Computed values

- Li2PbO6H6 in P21/c, no. 14: r2SCAN meta-GGA nearest neighbours (O–H) 0.97 Å, nearest neighbours (Li–O) 1.92 Å, nearest neighbours (Pb–O) 2.16 Å
- IrK3O4 in I4/mmm, no. 139: r2SCAN meta-GGA nearest neighbours (Ir–O) 1.85 Å, nearest neighbours (K–O) 2.60 Å
- ZnCuRb2F6 in I4/mmm, no. 139: r2SCAN meta-GGA nearest neighbours (Cu–F) 1.92 Å, nearest neighbours (Zn–F) 1.93 Å, nearest neighbours (Rb–F) 2.86 Å
- AlYbCsTe3 in Cmcm, no. 63: r2SCAN+rVV10 nearest neighbours (Al–Te) 2.59 Å, nearest neighbours (Yb–Te) 3.09 Å, nearest neighbours (Cs–Te) 3.83 Å